First-principles data

Ga4SnSb2Te in I-4, temperature: 300, grain: 20 | r2SCAN+rVV10 | lattice thermal conductivity in its best direction at 300 K by the Boltzmann equation in r2SCAN: 13.32 W/(m K) | mean lattice thermal conductivity with one isotope of each element at 300 K by the Boltzmann equation in r2SCAN: 13.34 W/(m K) | share of the heat-carrying phonons' scattering that is by four-phonon collisions at 300 K by the Boltzmann equation in r2SCAN: 12.0 % | free path beyond which half of the heat is carried at 300 K by the Boltzmann equation in r2SCAN: 165.3 nm | lattice thermal conductivity along a at 300 K by the Boltzmann equation in r2SCAN: 13.32 W/(m K) | lattice thermal conductivity along b at 300 K by the Boltzmann equation in r2SCAN: 13.32 W/(m K)
MgCd2ZnTe4 in I-4 | r2SCAN+rVV10 | lattice thermal conductivity in its best direction at 300 K by the Boltzmann equation in r2SCAN: 4.82 W/(m K)